Calculated properties

DFT-PBE gives Ni3Ru2Os2O12 (nickel ruthenium osmium oxide) (C2/m) an atomic volume of 10.5 Å³/atom.
DFT-r2SCAN predicts that KNi2TeS (I4mm) has an atomic volume of 20.8 Å³/atom.
r2SCAN+rVV10 gives BaTe2O6 (Cmcm) an atomic volume of 14.5 Å³/atom.
DFT-r2SCAN gives Ti2MoAl (I4/mmm) an atomic volume of 15.9 Å³/atom.
r2SCANh gives AgF3 (silver fluoride) (P6_122) an atomic volume of 14.2 Å³/atom.
r2SCAN+U predicts that MnWMoO6 (manganese tungsten molybdenum oxide) (Pc) has an atomic volume of 11.6 Å³/atom.
HSEsol predicts that AgZn2InTe4 (I-42m) has an atomic volume of 30.3 Å³/atom.
HSE06+D3 gives AgBiSeBr2 (Cmcm) an atomic volume of 26.2 Å³/atom.
r2SCAN+U predicts that CoPa2O6 (cobalt protactinium oxide) (I4_1/acd) has an atomic volume of 12.4 Å³/atom.
DFT-PBE gives K2TiSe3 (potassium titanium selenide) (Cmc2_1) an atomic volume of 31.1 Å³/atom.
DFT-r2SCAN predicts that CsKSn2 (C2/c) has an atomic volume of 45.5 Å³/atom.
DFT-r2SCAN gives MgPtCd4 intermetallic (F-43m) an atomic volume of 19.6 Å³/atom.